Crystal & Space group & Case & Theory & Remark & Result \\
\hline
amorphous SiO2 with 4.1 F per nm² & - & etch step (*O)2SiF2 + Cl2(g) → (*O)SiClF2 + *OCl (Cl2 breaking the Si-O back bond; once the site has reacted with 1 HF), at a site where one Si atom starts bonded to F at 1.56, F at 1.57, O at 1.60, O at 1.60 Å, 1.45 nm² cell & ωB97M-V//r2SCAN+rVV10 & not checked against measurements; one patch of a glass that a learned potential made; one site of one small amorphous model; the surface is metastable, as it has a lower form & reactant adsorption energy before reaction (negative means binding) -0.30 eV; reaction energy referenced to the separated reactants 1.26 eV; reaction energy from the separated reactants to the product, at the best site found 0.98 eV \\
bare Ag(111) & - & ordered monolayer of the amine C4H11N (R-NH2 → RNH2*, R = butyl), 5.56 molecules per nm², 2 per cell & rev-vdW-DF2 & this kind of calculation missed its lab check; such tilts were far too large; not every molecule is bonded to the surface & mean θ_tilt (tail axis to surface normal) 15 deg \\
Σ3 (111) symmetric tilt grain boundary about the [1-10] axis in CsCl-type NiAl, with Ru substituting for Ni & - & solute coverage 1.76 atoms/nm² & RPBE & not checked against measurements & segregation energy from the same sort of site in bulk NiAl (negative if bound) at the most stable site -0.13 eV \\
indium gallium oxide (amorphous, 1 In per 5 Ga) & - & no defects & LAK ΔSCF on r2SCAN geometries & such values missed their lab check; a learned potential made the glass & highest value over 8 quenched samples of the change in the mean O 1s less In 3d binding-energy difference relative to crystalline In2O3 0.44 eV; 1σ of Δ⟨EB(O 1s) − EB(In 3d)⟩ over 8 quenched samples 0.11 eV \\
excess Mg atom in non-crystalline CaMgSi2O6 & - & for q = 0, averaged over cells with only the lowest-energy site of each counted & PBEsol on r2SCAN geometries & not checked against measurements; a learned potential made the glass & solution energy relative to bulk Mg -0.36 eV; solution energy referenced to the isolated Mg atom -2.08 eV \\
Ge at an W site in a-W2C & - & average over sites & r2SCAN & not checked against measurements; a learned potential made the glass; some hops differ from the host atom's; only 2 sites gave a value; sites were chosen for an easy hop of the host's atom & vacancy binding energy, Eb, with a neighbouring W vacancy (positive if attractive) -0.67 eV; vacancy-hop activation energy relative to W self-diffusion (migration barrier difference minus binding energy) 0.09 eV \\
NbC & Fm-3m, no. 225 & rhodium interstitial defect (Rh_{i}) & optB86b-vdW on r2SCAN geometries & not checked against measurements & solution energy of Rh relative to bulk Rh 6.94 eV \\
non-crystalline Ni48Al12O40 & - & MQ model, initial moments aligned, static atoms & r2SCAN + Kubo-Greenwood on PBEsol geometries & the same calculation in PBEsol missed its lab check on glasses; the cells have too few levels near the Fermi level for a sure extrapolation; the true value may be far higher, owing to localization; functionals differ widely on it; its elements have begun to separate, so it may depend on the cell's size; this functional tends to overestimate metals' moments; a learned potential made the glass & residual resistivity of one spin channel alone, spin parallel to the starting moments 3200 micro-ohm cm; single-channel residual resistivity for spin opposite to the starting moments 1100 micro-ohm cm \\